When SiF2N(CH3)2* dissociation into N(CH3)2* and SiF2* on the Ni/Si-terminated NiSi(111) surface is calculated with rev-vdW-DF2 (remark: this method missed its lab check), the transition-state energy relative to the adsorbed reactant is 0.85 eV.